Calculated properties

r²SCAN on r²SCAN+rVV10 geometries predicts that intact adsorbed SF6 on bare β-Si3N4 (0001) surface (at a coverage of 0.67/nm²) (remark: the surface is metastable, as it has a lower form; at best metastable, as a reacted form is lower) has a change in vacuum level on adsorption (after minus before) of -0.73 eV.